DFT results

Calculations on C4H10Sb (space group P-1) with r²SCAN+rVV10 yield a mean Bader basin volume (C) of 10.4 Å³, a mean Bader basin volume (Sb) of 30.8 Å³ and a mean Bader basin volume (H) of 7.1 Å³.
With r²SCAN+rVV10, we obtain for C9H4Ag2N2O3 (space group C2/c) a mean Bader basin volume (Ag) of 19.1 Å³, a mean Bader basin volume (C) of 11.2 Å³, a mean Bader basin volume (O) of 15.6 Å³, a mean Bader basin volume (N) of 13.5 Å³ and a mean Bader basin volume (H) of 6.1 Å³.
With DFT (r2SCAN), we obtain for Zr12Co6In (space group Im-3) a mean Bader basin volume (Zr) of 18.0 Å³, a mean Bader basin volume (Co) of 19.6 Å³ and a mean Bader basin volume (In) of 31.9 Å³.
Calculations on C11H11NO3S2 (space group P-1) with r²SCAN+rVV10 yield a mean Bader basin volume (C) of 10.2 Å³, a mean Bader basin volume (H) of 5.9 Å³, a mean Bader basin volume (O) of 16.5 Å³, a mean Bader basin volume (N) of 7.3 Å³ and a mean Bader basin volume (S) of 23.6 Å³.